DFT results

An In atom (with a share of the trapped electrons; neighbours O at 2.15, 2.17, 2.19 and 2.30 Å; nearest metal In at 2.91 Å; 2.95 Å from the defect) at interstitial H (charge -1; as a hydroxyl; nearest metals Zn at 2.5 Å, Ga at 2.5 Å, In at 2.8 Å, Zn at 2.8 Å and In at 3.0 Å) in amorphous mixed oxide of indium, gallium and zinc in the atomic proportions 2:2:1 was studied in LAK on r2SCAN geometries (remark: such values missed their lab check, which had only other elements; a learned potential made the glass; metals trap two of the electrons, and in HSE06 such forms are almost never as stable as charge +1), where its ¹¹⁵In C_Q equals 126 MHz and its electric field gradient asymmetry parameter equals 0.49.
An In atom (bonded to 5 O; 2.87 Å from the defect) at an O vacancy holding two H (charge 0; as two H on metals; the missing O was bonded to 2 In and 2 Ga; nearest metals Ga at 1.7 Å, Ga at 2.2 Å, In at 2.4 Å, In at 2.4 Å and Zn at 3.6 Å) in amorphous In-Ga-Zn oxide (In:Ga:Zn = 4:2:3) was studied in r2SCAN (remark: such values missed their lab check, which had only other elements; a learned potential made the glass), where its ¹¹⁵In C_Q equals -123 MHz and its electric field gradient asymmetry parameter equals 0.70.
An In atom (bonded to 5 O; to 6 O without the defect; 2.52 Å from the defect) at an O vacancy (charge +2; the missing O was bonded to 1 In, 2 Ga and 1 Zn; nearest metals Ga at 2.1 Å, Ga at 2.2 Å, In at 2.5 Å, Zn at 2.8 Å and Ga at 3.7 Å) in amorphous InGaZnO4 with a low mass density of 5.53 g cm⁻³ was studied in LAK on r2SCAN geometries (remark: such values missed their lab check, which had only other elements; a learned potential made the glass), where its ¹¹⁵In C_Q equals 307 MHz.
An In atom (bonded to 5 O; to 6 O without the defect; 2.38 Å from the defect) at an O vacancy (charge +2; the missing O was bonded to 3 In and 1 Zn; nearest metals Zn at 2.1 Å, In at 2.4 Å, In at 2.6 Å, In at 2.7 Å and Zn at 2.8 Å) in amorphous In-Zn oxide (In:Zn = 1:1) was studied in HSE06 on r2SCAN geometries (remark: such values missed their lab check, which had only other elements; a learned potential made the glass), where its ¹¹⁵In C_Q equals -130 MHz.
Within HSE06 on r2SCAN geometries, an In atom (bonded to 4 O; 3.92 Å from the defect) at interstitial H (charge +1; as a hydroxyl; nearest metals In at 2.7 Å, In at 2.7 Å, In at 2.7 Å, In at 2.8 Å and In at 2.9 Å) in amorphous form of In2O3 (remark: such values missed their lab check, which had only other elements; a learned potential made the glass) is found to have a ¹¹⁵In C_Q of 102 MHz.
Within LAK on r2SCAN geometries, an In atom (bonded to 6 O at 2.07 to 2.52 Å) in amorphous In-Zn oxide (In:Zn = 2:1) (defect-free, quenched sample 2) (remark: such values missed their lab check, which had only other elements; a learned potential made the glass) is found to have a ¹¹⁵In C_Q of -275 MHz.
Within LAK on r2SCAN geometries, an In atom (bonded to 5 O; 2.66 Å from the defect) at an O vacancy (charge +2; the missing O was bonded to 2 In, 1 Ga and 1 Zn; nearest metals Ga at 2.1 Å, In at 2.3 Å, Zn at 2.5 Å, In at 2.7 Å and Ga at 3.6 Å) in amorphous mixed oxide of indium, gallium and zinc in the atomic proportions 1:3:2 (remark: such values missed their lab check, which had only other elements; a learned potential made the glass; includes a lasting rearrangement of the glass) is found to have a ¹¹⁵In C_Q of 422 MHz.
Within HSE06 on r2SCAN geometries, an In atom (bonded to 5 O; 3.24 Å from the defect) at an O vacancy holding two H (charge 0; as two H on metals; the missing O was bonded to 2 In, 1 Ga and 1 Zn; nearest metals Ga at 2.0 Å, In at 2.4 Å, Zn at 2.4 Å, In at 2.5 Å and In at 3.2 Å) in amorphous mixed oxide of indium, gallium and zinc in the atomic proportions 4:1:1 (remark: such values missed their lab check, which had only other elements; a learned potential made the glass) is found to have a ¹¹⁵In C_Q of 319 MHz.
An In atom (bonded to 5 O; 3.73 Å from the defect) at an O vacancy (charge +2; the missing O was bonded to 1 In and 3 Zn; nearest metals Zn at 2.0 Å, Zn at 2.2 Å, In at 2.4 Å, Zn at 2.7 Å and Zn at 3.3 Å) in amorphous In-Zn oxide (In:Zn = 1:2) was studied in LAK on r2SCAN geometries (remark: such values missed their lab check, which had only other elements; a learned potential made the glass; includes a lasting rearrangement of the glass), where its ¹¹⁵In C_Q equals -216 MHz.
Within r2SCAN with semicore states, an In atom (bonded to 6 O at 2.07 to 2.32 Å) in amorphous mixed oxide of indium, gallium and zinc in the atomic proportions 2:1:1 (defect-free, quenched sample 3) (remark: such values missed their lab check, which had only other elements; a learned potential made the glass) is found to have a ¹¹⁵In C_Q of -237 MHz.
Within r2SCAN, an In atom (bonded to 5 O; 2.51 Å from the defect) at an O vacancy holding two H (charge +2; as one H on metal and a hydroxyl; the missing O was bonded to 2 In and 2 Zn; nearest metals In at 2.2 Å, In at 2.6 Å, Zn at 2.7 Å, Zn at 3.0 Å and In at 3.8 Å) in amorphous mixed oxide of indium, gallium and zinc in the atomic proportions 2:1:2 (remark: such values missed their lab check, which had only other elements; a learned potential made the glass; the structure isn't a minimum in HSE06) is found to have a ¹¹⁵In C_Q of 206 MHz and an electric field gradient asymmetry parameter of 0.71.
Within HSE06 on r2SCAN geometries, an In atom (bonded to 6 O at 2.08 to 2.44 Å) in amorphous mixed oxide of indium, gallium and zinc in the atomic proportions 1:2:1 (defect-free, quenched sample 2) (remark: such values missed their lab check, which had only other elements; a learned potential made the glass) is found to have a ¹¹⁵In C_Q of 182 MHz.
An In atom (bonded to 5 O; 3.63 Å from the defect) at interstitial H (charge -1; as a hydroxyl; nearest metals Zn at 2.0 Å, Zn at 2.2 Å, Zn at 2.6 Å, In at 2.6 Å and Zn at 2.7 Å) in a-InZnO (In:Zn = 1:3) was studied in r2SCAN (remark: such values missed their lab check, which had only other elements; a learned potential made the glass; it may ionize in a larger cell; metals trap two of the electrons, and in HSE06 such forms are almost never as stable as charge +1), where its ¹¹⁵In C_Q equals 240 MHz and its electric field gradient asymmetry parameter equals 0.67.
Within r2SCAN with semicore states, an In atom (bonded to 6 O at 2.12 to 2.24 Å) in amorphous mixed oxide of indium, gallium and zinc in the atomic proportions 1:1:2 (defect-free, quenched sample 5) (remark: such values missed their lab check, which had only other elements; a learned potential made the glass) is found to have a ¹¹⁵In C_Q of 154 MHz.
Within LAK on r2SCAN geometries, an In atom (neighbours O at 2.08, 2.14, 2.26, 2.33 and 2.41 Å; H at 1.78 Å; nearest metal Ga at 2.92 Å; 1.78 Å from the defect) at interstitial H (charge -1; as H on metal; nearest metals In at 1.8 Å, Ga at 2.1 Å, In at 2.3 Å, Ga at 3.3 Å and In at 3.4 Å) in amorphous In-Ga oxide (In:Ga = 1:1) (remark: such values missed their lab check, which had only other elements; a learned potential made the glass; usually not the lowest form at this charge) is found to have a ¹¹⁵In C_Q of 329 MHz and an electric field gradient asymmetry parameter of 0.53.
An In atom (neighbours O at 2.02, 2.09, 2.14 and 2.21 Å; H at 1.81 Å; nearest metal Zn at 3.01 Å; 1.81 Å from the defect) at an O vacancy holding two H (charge +2; as one H on metal and a hydroxyl; the missing O was bonded to 4 In; nearest metals In at 2.0 Å, In at 2.2 Å, In at 2.3 Å, In at 2.5 Å and Ga at 3.5 Å) in amorphous mixed oxide of indium, gallium and zinc in the atomic proportions 3:1:2 was studied in r2SCAN (remark: such values missed their lab check, which had only other elements; a learned potential made the glass; includes a lasting rearrangement of the glass; the sign means little, as η is near 1), where its ¹¹⁵In C_Q equals -187 MHz and its electric field gradient asymmetry parameter equals 0.99.
Within r2SCAN, an In atom (bonded to 6 O at 2.14 to 2.50 Å) in amorphous mixed oxide of indium, gallium and zinc in the atomic proportions 3:1:1 (defect-free, quenched sample 1) (remark: such values missed their lab check, which had only other elements; a learned potential made the glass; the sign means little, as η is near 1) is found to have a ¹¹⁵In C_Q of 200 MHz and an electric field gradient asymmetry parameter of 0.95.
Within HSE06 on r2SCAN geometries, an In atom (bonded to 5 O; 3.11 Å from the defect) at an O vacancy holding two H (charge 0; as two H on metals; the missing O was bonded to 1 In and 3 Zn; nearest metals Zn at 1.9 Å, Zn at 1.9 Å, In at 2.1 Å, Zn at 2.2 Å and In at 3.6 Å) in amorphous mixed oxide of indium, gallium and zinc in the atomic proportions 5:1:6 (remark: such values missed their lab check, which had only other elements; a learned potential made the glass) is found to have a ¹¹⁵In C_Q of 342 MHz.
An In atom (bonded to 5 O; to 6 O without the defect; 2.64 Å from the defect) at an O vacancy holding one H (charge +1; as H on metal; the missing O was bonded to 1 In, 2 Ga and 1 Zn; nearest metals Ga at 2.0 Å, Ga at 2.2 Å, Zn at 2.2 Å, In at 2.6 Å and Ga at 2.9 Å) in amorphous mixed oxide of indium, gallium and zinc in the atomic proportions 2:3:1 was studied in r2SCAN (remark: such values missed their lab check, which had only other elements; a learned potential made the glass; includes a lasting rearrangement of the glass), where its ¹¹⁵In C_Q equals -167 MHz and its electric field gradient asymmetry parameter equals 0.79.
Within r2SCAN, an In atom (bonded to 5 O; 3.47 Å from the defect) (the higher in coupling of 2 such) at interstitial H (charge -1; as a hydroxyl; nearest metals Zn at 2.5 Å, In at 2.6 Å, In at 2.6 Å, In at 3.0 Å and In at 3.3 Å) in amorphous mixed oxide of indium, gallium and zinc in the atomic proportions 10:1:1 (remark: such values missed their lab check, which had only other elements; a learned potential made the glass; it may ionize in a larger cell; metals trap two of the electrons, and in HSE06 such forms are almost never as stable as charge +1) is found to have a ¹¹⁵In C_Q of 188 MHz and an electric field gradient asymmetry parameter of 0.81.
An In atom (bonded to 6 O and 1 H; to 6 O without the defect; 2.30 Å from the defect) at an O vacancy holding two H (charge 0; as two H on metals; the missing O was bonded to 4 In; nearest metals In at 2.1 Å, In at 2.2 Å, In at 2.6 Å, In at 2.6 Å and In at 3.5 Å) in a-InGaO (In:Ga = 2:1) was studied in r2SCAN (remark: such values missed their lab check, which had only other elements; a learned potential made the glass), where its ¹¹⁵In C_Q equals -264 MHz and its electric field gradient asymmetry parameter equals 0.54.